DFT results

At the r²SCAN+rVV10 level, lanthanum-doped ZrO2 in the polar Pca2_1 phase, La on 6.25% of cation sites with compensating V_O on 1.56% of O sites (on a (001) polar-phase template at 0% epitaxial strain, in its own energetically favored orientation, one Zr30La2O63 quasirandom configuration) shows a mean La charge state from Bader partitioning, positive for electron loss of 2.14 e, a mean Zr charge state from Bader partitioning, positive for electron loss of 2.68 e and a mean O charge state from Bader partitioning, positive for electron loss of -1.35 e.